Simulation summary

compound; space group; case; expt.; method; result
bismuth telluride (Bi2Te3); R-3m; -; band gap 0.15 eV (0 K); HSE; calculated band gap 0.56 eV
α-Al2S3; -; P substituting for S (site 2 of 3), 1 out of 18; -; GGA-PBE; "net μ_spin per cell 1 Bohr magnetons; maximum site-projected spin moment 0.314 Bohr magnetons"